Computed values

crystal; symmetry; system; theory; result
orthorhombic HfZrPd₂; Pmmm; -; PBEsol+DMFT; "long-time d-shell moment in the paramagnet (maximum over sites) 0.016 Bohr magnetons; maximum short-time (τ = 0) d-shell moment 0.817 Bohr magnetons; quasiparticle mass enhancement 1.008"
tetragonal Co₄GeSi; P4/mmm; lattice fixed to that of Pt₄GeSi; PBEsol+DMFT; "long-time d-shell moment in the paramagnet (maximum over sites) 0.788 Bohr magnetons; maximum short-time (τ = 0) d-shell moment 1.592 Bohr magnetons; quasiparticle mass enhancement 2.593"
tetragonal MgTi₂Cu₃; P4/mmm; lattice fixed to that of MgTi₂Pd₃; PBEsol+DMFT; "long-time d-shell moment in the paramagnet (maximum over sites) 0.482 Bohr magnetons; maximum short-time (τ = 0) d-shell moment 1.718 Bohr magnetons; quasiparticle mass enhancement 1.371"
Sr2MoH2; Fmmm; -; PBEsol+DMFT; "long-time d-shell moment in the paramagnet (maximum over sites) 4.141 Bohr magnetons; maximum short-time (τ = 0) d-shell moment 4.219 Bohr magnetons"
cubic TiNiCo₄; F4̄3m; -; PBEsol+DMFT; "long-time d-shell moment in the paramagnet (maximum over sites) 0.558 Bohr magnetons; maximum short-time (τ = 0) d-shell moment 1.620 Bohr magnetons; quasiparticle mass enhancement 1.997"
V2Sn; I4/mmm; +1% biaxial strain in the (100) plane; PBEsol+DMFT; "long-time d-shell moment in the paramagnet (maximum over sites) 0.234 Bohr magnetons; maximum short-time (τ = 0) d-shell moment 1.931 Bohr magnetons; quasiparticle mass enhancement 1.352"
tetragonal CoNb; P4/mmm; -; PBEsol+DMFT; "long-time d-shell moment in the paramagnet (maximum over sites) 0.257 Bohr magnetons; maximum short-time (τ = 0) d-shell moment 1.741 Bohr magnetons; quasiparticle mass enhancement 1.367"
Z-phase TaCrN; P4/nmm; biaxially strained by +1.5% in the (001) plane; PBEsol+DMFT; "long-time d-shell moment in the paramagnet (maximum over sites) 0.152 Bohr magnetons; maximum short-time (τ = 0) d-shell moment 1.892 Bohr magnetons; quasiparticle mass enhancement 1.204"
cubic VRuIrGa; F4̄3m; -; PBEsol+DMFT; "long-time d-shell moment in the paramagnet (maximum over sites) 0.833 Bohr magnetons; maximum short-time (τ = 0) d-shell moment 1.942 Bohr magnetons; quasiparticle mass enhancement 1.713"
Au2AgNiIn2; C2; +2% biaxial strain in the (010) plane; PBEsol+DMFT; "long-time d-shell moment in the paramagnet (maximum over sites) 0.140 Bohr magnetons; maximum short-time (τ = 0) d-shell moment 0.987 Bohr magnetons; quasiparticle mass enhancement 1.336"
3R-molybdenum ditelluride; -; -; PBEsol+DMFT; "long-time d-shell moment in the paramagnet (maximum over sites) 0.000 Bohr magnetons; maximum short-time (τ = 0) d-shell moment 1.785 Bohr magnetons"
hexagonal LaNbSi₃; P6₃/mmc; -; PBEsol+DMFT; "long-time d-shell moment in the paramagnet (maximum over sites) 0.165 Bohr magnetons; maximum short-time (τ = 0) d-shell moment 1.734 Bohr magnetons; quasiparticle mass enhancement 1.065"
orthorhombic Ti₂SiGe; Cmmm; -; PBEsol+DMFT; "long-time d-shell moment in the paramagnet (maximum over sites) 0.108 Bohr magnetons; maximum short-time (τ = 0) d-shell moment 1.612 Bohr magnetons; quasiparticle mass enhancement 1.147"
cubic ScTiFe₄; F4̄3m; -; PBEsol+DMFT; "long-time d-shell moment in the paramagnet (maximum over sites) 0.991 Bohr magnetons; maximum short-time (τ = 0) d-shell moment 2.045 Bohr magnetons; quasiparticle mass enhancement 2.297"
tetragonal YCo₂P₂; I4/mmm; -; PBEsol+DMFT; "long-time d-shell moment in the paramagnet (maximum over sites) 0.365 Bohr magnetons; maximum short-time (τ = 0) d-shell moment 1.382 Bohr magnetons; quasiparticle mass enhancement 1.668"
orthorhombic Ni₅Al₃; Cmmm; +2% biaxial strain in (100), no Poisson relaxation; PBEsol+DMFT; "long-time d-shell moment in the paramagnet (maximum over sites) 0.071 Bohr magnetons; maximum short-time (τ = 0) d-shell moment 1.000 Bohr magnetons; quasiparticle mass enhancement 1.332"